Calculated properties

With PW91+SOC, we obtain for AuGe2 in Fm-3m, #225 a mean atomic volume of 21.0 Å³ per atom.

With PET-OMat-S (machine-learned potential), we obtain for NiCrSb in P-62m, #189 (biaxially strained by -0.5% in the (0001) plane) a mean atomic volume of 16.2 Å³ per atom.

Calculations on a freestanding sheet of stannous iodide (SnI2) with PBE0@PBE yield a theoretical lowest direct bandgap of 3.771 eV.

With DFT (LDA), we obtain for a freestanding sheet of TaHfSe4 (+2% in-plane biaxial strain) a work function Φ of 5.18 eV.

With DFT (LDA), we obtain for GaBN2 in P-6m2, #187 a theoretical lowest direct bandgap of 1.881 eV.

Calculations on Si4GeSn3 in Cmm2, #35 (biaxially strained by -0.8% in the (001) plane) with PET-OMAD-S (machine-learned potential) yield a mean atomic volume of 25.1 Å³ per atom.

With EAM (force field), we obtain for PtAgCu in Imm2 (at 3 GPa) a mean atomic volume of 13.9 Å³ per atom.

With DFT (PBEsol), we obtain for CsRbBr2 in P4/mmm (on the lattice of CsRbCl2) an avg. NN distance r_NN of 3.456 Å and a mean Br-site bond distance (CN = 8) of 3.456 Å.

Calculations on lead(II) titanate (PbTiO3) in R3m, #160 (+1% uniaxial deformation along [0001]) with DFT (PBE) yield an energy difference ΔE with respect to the unstrained lattice of 0.525 meV per atom and a uniaxial stress σ (positive in tension) of 1.436 GPa.

With DFT (PBE), we obtain for wurtzite indium monoantimonide in P63mc, #186 a softest optical mode frequency at q = 0 (negative if unstable) of 29.59 cm⁻¹.

Calculations on Al2YScO6 in P-3m1, #164 (under 10 GPa pressure) with DFT (PBE) yield a hole effective mass (harmonic mean over directions) of 1.166 m0.

With PBEsol+D3(BJ), we obtain for Ga7AlP8 in P-4m2 a hole effective mass (harmonic mean over directions) of 0.225 m0.